First-principles data

When B$_2$CuPtRh$_4$Sc$_2$ (space group I4/mmm, No. 139) is calculated with r²SCAN+SOC, the calculated band gap is 0.00 eV.

When GaMnV (space group I4mm, No. 107) (uniaxial strain ε = -1.5% along [001]) is calculated with DFT-HSE06, the density of states within about 0.2 eV of the Fermi level is 0.563 states/eV per atom, the mean Fermi velocity is 4.177 10⁵ m/s, the energy relative to the unstrained cell is 1.805 meV/atom and the uniaxial stress, positive in tension is -3.174 GPa.

When Al$_2$B$_6$Sc (space group P6/mmm, No. 191) is calculated with DFT-r2SCAN, the resistivity from phonons at 300 K (in the basal plane) is 22.46 μΩ cm, the resistivity from phonons at 300 K (along c) is 5.859 μΩ cm, the electron-phonon coupling constant λ is 0.437 and the electrons' mean free path at 300 K is 12.73 nm.

When O$_7$Sb$_2$Zn$_2$ (space group C2/m, No. 12) is calculated with DFT-PBEsol, the volume is 14.3 Å³ per atom.

When BiK$_2$NbO$_6$ (space group Fm-3m, No. 225) is calculated with PET-OMAD-S (machine-learned potential) (remark: without LO-TO splitting), the highest zone-center phonon frequency is 787 cm⁻¹.

When Au$_4$Eu$_2$GaIn$_2$Zn (space group C222, No. 21) is calculated with MACE-MPA-0 (machine-learned potential) (remark: without LO-TO splitting), the highest zone-center phonon frequency is 157 cm⁻¹.

When MoRu$_3$Si$_2$ (space group P4/mmm, No. 123) is calculated with TPSS, the volume is 13.1 Å³ per atom.

When Cd$_3$Hg$_3$Se$_5$Te (space group P3m1, No. 156) is calculated with DFT-PBEsol, the lowest optical phonon at the zone centre (negative if imaginary) is 15.63 cm⁻¹.

When MnFe2Ga (space group Fm-3m) is calculated with vdW-DF-cx (remark: not the ground state), the net magnetic moment is 0.51 μB per atom.

When Ni2SiO4 (space group Fd-3m) is calculated with r²SCAN+rVV10, the net magnetic moment is 0.57 μB per atom.

When Ge$_2$Ru$_3$Sc$_3$Si (space group P-62m, No. 189) is calculated with MACE-MPA-0 (machine-learned potential), the volume is 16.0 Å³ per atom.

We ran HISS+SOC on GaAl2BAs4 (space group P3m1) (on the lattice of GaAl2BP4) and found that its calculated band gap is 1.27 eV.

When A-lanthanum oxide (+1.8% shear, axes [1-100] and [0001]) is calculated with DFT-PBEsol, the lowest optical phonon at the zone centre (negative if imaginary) is 103.8 cm⁻¹, the mean lattice thermal conductivity at 300 K is 3.853 W/(m K), the lattice thermal conductivity across the c axis at 300 K is 3.895 W/(m K), the lattice thermal conductivity along the c axis at 300 K is 3.770 W/(m K) and the mean lattice thermal conductivity at 300 K with a single isotope of each element is 3.854 W/(m K).

We ran TM on Cu$_3$InSb$_2$ (space group I4/mmm, No. 139) and found that its volume is 18.7 Å³ per atom.

When CdMg$_2$O$_4$Zn (space group P4mm, No. 99) ((001) plane strained biaxially by -3%) is calculated with DFT-HSE06, the calculated band gap is 1.67 eV.

When LaMgNi2Ga2 (space group P-3m1) (at 6 GPa) is calculated with DFT-HSE06, the volume is 17.1 Å³ per atom.

When F$_6$OsPb (space group R-3, No. 148) is calculated with BEEF-vdW, the density of states within about 0.2 eV of the Fermi level is 0.731 states/eV per atom, the spin polarisation near the Fermi level is -100 % and the largest spin moment on one atom is 1.586 μB.

When strontium metatantalate (space group C2/m, No. 12) is calculated with DFT-r2SCAN, the static dielectric constant is 12.2. In experiments on SrTa2O6 (phase not stated), the static permittivity is 110.

We ran PET-MAD-S 1.6 (machine-learned potential) on chalcopyrite zinc tin arsenide (space group I-42d, No. 122) ((001) plane strained biaxially by -0.5%) and found that its energy relative to the unstrained cell is 0.331 meV/atom and its mean in-plane stress, positive in tension is -0.424 GPa.

When ordered Al$_{0.5}$In$_{0.5}$Te (space group I222, No. 23) is calculated with PET-OMat-S (machine-learned potential) (remark: doubtful: the cell and its end members may not have kept one structure), the energy of mixing from InTe and AlTe in the I4/mcm structure is 10.80 meV/atom.

We ran DFT-PBEsol on GaRu$_6$Sn$_4$Zn (space group P6/mmm, No. 191) and found that its density is 9.077 g/cm³, its mean distance to the nearest neighbour is 2.696 Å, its lattice constant a is 5.382 Å, its lattice constant c is 8.870 Å and its mean distance from the Ru site to its 10 nearest neighbours is 2.698 Å.

We ran MACE-MPA-0 (machine-learned potential) on Ni$_3$PtSr$_2$ (space group R-3m, No. 166) and found that its elastic constant C44 is 36.14 GPa, its Poisson's ratio (Hill average) is 0.312, its longitudinal speed of sound in a polycrystal is 4.027 km/s, its transverse speed of sound in a polycrystal is 2.106 km/s and its elastic Debye temperature is 267.8 K.

When Li$_4$MgP$_2$ (space group P4$_2$/mnm, No. 136) is calculated with DFT-HSE06, the calculated band gap is 0.69 eV.

When ordered Cs$_{0.5}$Rb$_{0.5}$Cl (space group P4/mmm, No. 123) is calculated with DFT-PBEsol, the shear modulus (Hill average) is 10.86 GPa, the Young's modulus (Hill average) is 27.41 GPa, the elastic constant C11 is 40.67 GPa, the elastic constant C12 is 8.16 GPa and the elastic constant C13 is 8.60 GPa.